{"formula": "CaCsBr3", "sg": "P4/mbm", "xc": "PBEsol+D3(BJ)", "volume per atom [Å^3/atom]": 33.1}
{"formula": "Zn5STe4", "sg": "I-4", "xc": "DFT (r2SCAN)", "remark": "without LO-TO splitting", "highest phonon wavenumber at q = 0 (without LO–TO splitting) [cm-1]": 281}
{"formula": "ScAg2F5", "sg": "Immm", "case": "at 1.5 gigapascals", "xc": "DFT-PBEsol", "static relative permittivity": 10.2}
{"formula": "CdZn3SeS2Te", "sg": "Cm", "xc": "DFT (r2SCAN)", "volume per atom [Å^3/atom]": 24.0}
{"formula": "Al2Na2Se3S", "sg": "P1", "xc": "MVS", "me* [mₑ]": 0.29}
{"formula": "Sn2YLa", "sg": "P4/mmm", "xc": "WC", "volume per atom [Å^3/atom]": 27.9}
{"formula": "Nb4S3Se5", "sg": "P3m1", "case": "under uniaxial strain of +1.2% in the [1-100] direction", "xc": "r2SCAN+D3(BJ)", "calculated Eg [eV]": 0.00}
{"formula": "Pt5Hf", "sg": "Cmmm", "xc": "MACE-MPA-0 (machine-learned potential)", "volume per atom [Å^3/atom]": 16.2}
{"formula": "Si2CN4", "sg": "Aea2", "xc": "HISS", "calculated minimum direct band gap [eV]": 6.631}
{"formula": "Ga4GeSb2Te", "sg": "I-42m", "xc": "DFT-PBEsol", "softest optical mode frequency at q = 0 (negative if unstable) [cm-1]": 52.18, "isotropic average of the lattice thermal conductivity tensor at 300 K [W m⁻¹ K⁻¹]": 11.63, "lattice thermal conductivity perpendicular to the c axis at 300 K [W m⁻¹ K⁻¹]": 11.80, "c-axis κ_lat at 300 K [W m⁻¹ K⁻¹]": 11.29, "average lattice thermal conductivity of the isotopically pure crystal at 300 K [W m⁻¹ K⁻¹]": 11.84}
{"formula": "ZnIr3", "sg": "I4/mmm", "xc": "hybrid DFT (HSE06)", "calculated Eg [eV]": 0.00}
{"formula": "MgInAlO4", "sg": "Imma", "xc": "HSE06+BSE", "refractive index at 589 nm including excitonic effects": 1.935}
{"formula": "ZrHfS2Te2", "sg": "P3m1", "xc": "DFT (LDA)", "density of electronic states g(E) within roughly 0.2 eV on either side of the Fermi level [states/eV per atom]": 0.284}
{"formula": "AlScMg2", "sg": "P4/mmm", "xc": "DFT-PBEsol", "heat of formation [eV atom⁻¹]": -0.20}
{"formula": "ZnRuY2", "sg": "P4/mmm", "xc": "DFT-PBEsol", "remark": "without LO-TO splitting", "highest phonon wavenumber at q = 0 (without LO–TO splitting) [cm-1]": 199}
{"formula": "B19 PtMo", "case": "-2.4% isotropic strain within the (010) plane", "xc": "MS-PBEl", "volume per atom [Å^3/atom]": 14.5}